Formula  Space group  System  Theory  Remark  Result
SrGaSiH  P3m1  Ge substituting for Ga, 1 in 9  HSE06  doubtful: it includes the strain energy of another functional's geometry  substitution energy 1.25 eV
MnFe4Pt3Ni2  C2/m  Cu substituting for Ni, 1 in 6  PBEsol  -  mean density of states in a window of roughly ±0.4 eV centred on EF 0.956 states/eV per atom; spin polarization near EF -9.89 %; net spin magnetic moment per cell 48.16 μ_B; largest atomic spin magnetic moment 3.067 μ_B
magnesium hafnate  R-3, no. 148  -  r²SCAN  -  heat of formation -3.41 eV/atom
YCuSi  P4/nmm, no. 129  neutral Y vacancy (VY), pure-element reservoirs, 24-atom supercell  SevenNet-0 (machine-learned potential)  -  E_form 3.33 eV